First-principles data

Hg6S5Se (P31m, No. 157), lattice fixed to that of Cd6S5Se; HSE06 hybrid DFT; calculated band-gap energy 0.39 eV
Rb2NbBr6 (C2/m, No. 12); r2SCAN meta-GGA; ρ_calc 4.137 g/cm3; nearest-neighbor distance averaged over all atoms 2.836 angstrom; unit cell dimension a 12.99 angstrom; b 7.501 angstrom; length of lattice vector c 7.499 angstrom; β (conventional cell) 125.3 deg
CoFe (P-3m1, No. 164); HSE06 hybrid DFT; density of states within about 0.4 eV of the Fermi energy 0.233 states/eV per atom; electron spin polarization in an energy window around E_F 1.28 %; highest spin magnetic moment among all atomic sites 3.309 μB; vs measured: Fe0.5Co0.5 (alloy): ordered moment = 2.9 μB (for Fe, neutron diffraction)
AuPdNiGa (Pmmm, No. 47); OFR2; atomic volume 13.9 Å^3/atom
Mg6S5Se (R3m); r2SCAN meta-GGA; average electron effective mass 0.27 m0
WGe2 (tungsten digermanide) (Fddd, No. 70); r²SCAN-L; calculated band-gap energy 0.00 eV
NpO2F2 (neptunyl difluoride) (R-3m, No. 166); BEEF-vdW (remark: without LO-TO splitting); highest-frequency Γ mode without LO–TO splitting 967 cm^-1
Cu5AgP (P4/mmm), +2.25% shear strain between [110] and [001]; DFT (PBEsol); R at 589 nm 62.78 %; index of refraction n for 589 nm light 2.003; 589 nm extinction coefficient 3.537; index of refraction n for 193 nm light 1.208; 193 nm extinction coefficient 1.669
Zr2NbGe2 (P4/mbm, No. 127); SevenNet-l3i5 (machine-learned potential); ΔH_f -0.76 eV/atom
LaMnAl6 (P4/mmm, No. 123); r2SCAN meta-GGA; isotropic aggregate V_P 5.964 km s⁻¹; v_t (polycrystal) 3.354 km s⁻¹; elastic Debye temperature θ_D 412.1 K
SnGe3Si6 (Imm2); GFN1-xTB (tight binding); atomic volume 23.5 Å^3/atom
Zr3Bi2Sn (Cmcm, No. 63); PET-OMAD-S (machine-learned potential); wavenumber of the lowest-lying optical phonon at the Brillouin zone centre (negative if imaginary) 36.44 cm^-1
Sc2Co3Al (P6_3/mmc, No. 194), lattice fixed to that of Sc2Co3In; r2SCAN meta-GGA; nearest-neighbor distance averaged over all atoms 2.649 angstrom; average distance from the Al site to its 6 nearest neighbors 2.634 angstrom
TaPd7 (I4/mmm, No. 139), under biaxial strain of +3% in the (110) plane, other dimensions fixed; TM; density of states within about 0.2 eV of the Fermi energy 0.476 states/eV per atom
Li2HfSSe2 (C2/m); r2SCAN meta-GGA; median optical excitation energy 5.313 eV
Hf3S4SeTe (P3m1, No. 156), biaxial ε_∥ = +0.8%, (0001) plane; r²SCAN+D3(BJ); calculated band-gap energy 0.00 eV